First-principles data

- FeLaPt4 (Cmmm): r2SCAN meta-GGA net spin moment 0.63 μB per atom
- Br3Mn (R-3c): r2SCAN meta-GGA net spin moment 1.00 μB per atom
- K2MnTiCl6 (Pmc21): r2SCAN+U net spin moment 0.00 μB per atom
- double perovskite Ba2BiO6Y (Fm-3m): r2SCANh net spin moment 0.00 μB per atom
- Ti2NbCl6 (P-31m): r2SCAN+U+rVV10 (remark: the magnetic order is undecided) net spin moment 0.11 μB per atom
- MgSiO2(OH)2 (Pm): HSE06+D3 net spin moment 0.00 μB per atom
- CsBa2InPa2O9 (P4/mmm): r2SCAN meta-GGA net spin moment 0.00 μB per atom
- Al4ScY (F-43m): DFT (PBEsol) net spin moment 0.00 μB per atom
- dolomite-type B2BaO6Ti: r2SCANh net spin moment 0.00 μB per atom
- FTl (R-3): r2SCAN+rVV10 net spin moment 0.00 μB per atom
- FH2ISi (P2_1/m): r2SCAN+D4 net spin moment 0.00 μB per atom
- HgO5Pb2Ti (P4mm): r2SCAN meta-GGA net spin moment 0.00 μB per atom
- Cs2NaTlF6 (Fm-3m): HSE06 hybrid DFT net spin moment 0.00 μB per atom
- O2Ti (Pmmn): r2SCAN meta-GGA net spin moment 0.00 μB per atom
- AgBi3S5 (C2/m): r2SCAN+D4 net spin moment 0.00 μB per atom
- HgSe (I4/m): r2SCAN+rVV10 net spin moment 0.00 μB per atom
- CsF6V2 (Imma): PBE+U net spin moment 0.56 μB per atom
- CrMnO3 (Cc): r2SCAN+rVV10 (remark: the magnetic order is undecided) net spin moment 0.00 μB per atom
- Mg2O3V (C2/m): r2SCAN+U net spin moment 0.00 μB per atom
- 211 MAX phase AlCTi2: r2SCAN meta-GGA net spin moment 0.00 μB per atom
- B4CaMgRh4 (F222): r2SCAN meta-GGA net spin moment 0.00 μB per atom
- SnWO4 (P213): r2SCANh net spin moment 0.00 μB per atom
- KLiTe (P4/nmm): r2SCAN meta-GGA net spin moment 0.00 μB per atom
- AgBiCa (P6_3/mmc): r2SCAN meta-GGA net spin moment 0.00 μB per atom
- spinel CdCr2O4 (Fd-3m): r2SCAN+U net spin moment 0.86 μB per atom
- Al2LiNaTe4 (I-4): HSEsol net spin moment 0.00 μB per atom
- BrTi (P-3m1): rev-vdW-DF2 net spin moment 0.00 μB per atom
- rock-salt EuTe: r2SCAN+D3 net spin moment 3.50 μB per atom
- Li5Ni2NbO8 (P2): r2SCAN meta-GGA net spin moment 0.00 μB per atom
- Ge4La3Pd4 (Immm): r2SCAN meta-GGA net spin moment 0.00 μB per atom
- Al2Cu2Se5Zn (C222): r2SCAN meta-GGA net spin moment 0.00 μB per atom
- Cr2O4Sr (P2_1/m): r2SCAN+U net spin moment 0.00 μB per atom